Simulation summary

According to PBEsol+DMFT, orthorhombic GaCo6Fe5 [Cmmm, No. 65] (shear strain of +1.5% between the [001] and [010] directions) has a largest lasting moment of a d shell in the paramagnet of 2.436 μB and a largest instantaneous moment of a d shell of 2.688 μB. At the PBEsol+DMFT level, tetragonal CuO [P4_2/mmc, No. 131] (biaxial ε_∥ = +1.5%, (110) plane) shows a largest lasting moment of a d shell in the paramagnet of 0.833 μB and a largest instantaneous moment of a d shell of 0.937 μB. According to PBEsol+DMFT, orthorhombic Al6Ir3Co3Ta4 [Fmm2, No. 42] (ordered, space group Fmm2, 50% unlike pairs) has a largest lasting moment of a d shell in the paramagnet of 0.514 μB, a largest instantaneous moment of a d shell of 1.535 μB and a mass enhancement of the quasiparticles of 1.366. According to PBEsol+DMFT, Co4CuSe8 [F-43m] (+1.2% uniaxial strain along [001]) has a largest lasting moment of a d shell in the paramagnet of 0.096 μB, a largest instantaneous moment of a d shell of 1.358 μB and a mass enhancement of the quasiparticles of 1.159. According to PBEsol+DMFT, rhombohedral CuLaF6 [R-3m, No. 166] has a largest lasting moment of a d shell in the paramagnet of 1.780 μB and a largest instantaneous moment of a d shell of 1.831 μB. According to PBEsol+DMFT, tetragonal Al2PtRu2IrMn2 [P-4m2, No. 115] has a largest lasting moment of a d shell in the paramagnet of 3.516 μB and a largest instantaneous moment of a d shell of 3.699 μB. According to PBEsol+DMFT, tetragonal NiMn3Y2Si4 [P-4m2, No. 115] has a largest lasting moment of a d shell in the paramagnet of 2.166 μB and a largest instantaneous moment of a d shell of 2.713 μB. According to PBEsol+DMFT, tetragonal Cd5IrFe4 [P4/mmm, No. 123] has a largest lasting moment of a d shell in the paramagnet of 2.411 μB and a largest instantaneous moment of a d shell of 2.600 μB. According to PBEsol+DMFT, rhombohedral AlTiO3 [R-3, No. 148] (biaxial ε_∥ = +1%, (0001) plane) has a largest lasting moment of a d shell in the paramagnet of 0.658 μB, a largest instantaneous moment of a d shell of 1.356 μB and a mass enhancement of the quasiparticles of 2.316. According to PBEsol+DMFT, V12PbAs3 [Fm-3] (on the lattice of V12GeAs3) has a largest lasting moment of a d shell in the paramagnet of 0.155 μB, a largest instantaneous moment of a d shell of 1.862 μB and a mass enhancement of the quasiparticles of 1.275. At the PBEsol+DMFT level, Ta4Mo [I4/m] shows a largest lasting moment of a d shell in the paramagnet of 0.086 μB, a largest instantaneous moment of a d shell of 1.701 μB and a mass enhancement of the quasiparticles of 1.011. According to PBEsol+DMFT, tetragonal Al3Rh4Mg [I4_1/amd, No. 141] has a largest lasting moment of a d shell in the paramagnet of 0.037 μB, a largest instantaneous moment of a d shell of 1.090 μB and a mass enhancement of the quasiparticles of 1.072. At the PBEsol+DMFT level, monoclinic NiPt2Fe [P2/m, No. 10] shows a largest lasting moment of a d shell in the paramagnet of 2.740 μB and a largest instantaneous moment of a d shell of 2.903 μB. According to PBEsol+DMFT, orthorhombic PtPd [Amm2, No. 38] (same cell size and shape as NiPt) has a largest lasting moment of a d shell in the paramagnet of 0.073 μB, a largest instantaneous moment of a d shell of 0.771 μB and a mass enhancement of the quasiparticles of 1.056. According to PBEsol+DMFT, tetragonal GaCo4Fe3 [P4/mmm, No. 123] has a largest lasting moment of a d shell in the paramagnet of 2.437 μB and a largest instantaneous moment of a d shell of 2.700 μB. At the PBEsol+DMFT level, orthorhombic Al4Ir3Co2 [Pmmm, No. 47] shows a largest lasting moment of a d shell in the paramagnet of 1.730 μB, a largest instantaneous moment of a d shell of 1.957 μB and a mass enhancement of the quasiparticles of 6.075. At the PBEsol+DMFT level, H-phase AlTi2N (biaxial ε_∥ = -1.5%, (11-20) plane) shows a largest lasting moment of a d shell in the paramagnet of 0.067 μB, a largest instantaneous moment of a d shell of 1.553 μB and a mass enhancement of the quasiparticles of 1.160. At the PBEsol+DMFT level, tetragonal Cu2CoSc3 [P4/mmm, No. 123] (same cell size and shape as Sc3CoAu2) shows a largest lasting moment of a d shell in the paramagnet of 0.355 μB, a largest instantaneous moment of a d shell of 1.458 μB and a mass enhancement of the quasiparticles of 1.296. At the PBEsol+DMFT level, trigonal Pt7Ru2 [P-31m, No. 162] shows a largest lasting moment of a d shell in the paramagnet of 0.286 μB, a largest instantaneous moment of a d shell of 1.624 μB and a mass enhancement of the quasiparticles of 1.097. At the PBEsol+DMFT level, tetragonal Sn2Ni [I4/mcm, No. 140] shows a largest lasting moment of a d shell in the paramagnet of 0.043 μB, a largest instantaneous moment of a d shell of 0.953 μB and a mass enhancement of the quasiparticles of 1.148. At the PBEsol+DMFT level, orthorhombic GaMn4Sr2Si3 [Amm2, No. 38] shows a largest lasting moment of a d shell in the paramagnet of 2.229 μB and a largest instantaneous moment of a d shell of 2.798 μB. At the PBEsol+DMFT level, MnOsSi2 [P21] (at 3 GPa) shows a largest lasting moment of a d shell in the paramagnet of 0.655 μB, a largest instantaneous moment of a d shell of 1.937 μB and a mass enhancement of the quasiparticles of 1.571. At the PBEsol+DMFT level, hexagonal VTe2 [P6_3mc, No. 186] (biaxial ε_∥ = +0.75%, (0001) plane) shows a largest lasting moment of a d shell in the paramagnet of 0.955 μB, a largest instantaneous moment of a d shell of 2.120 μB and a mass enhancement of the quasiparticles of 1.904. According to PBEsol+DMFT, rhombohedral NbTaLi2O6 [R3, No. 146] has a largest lasting moment of a d shell in the paramagnet of 0.020 μB and a largest instantaneous moment of a d shell of 1.360 μB.